First-principles data

[PET-OMat-S (machine-learned potential)] epsilon1-copper germanide, (100) face, 4.2 Å film: E_surf = 1.00 J/m^2
[r²SCAN+rVV10] zirconium iron silicide Zr₂Fe₃Si (P6₃/mmc), (101̄0) face, 8.5 Å film: vacuum work function = 3.96 eV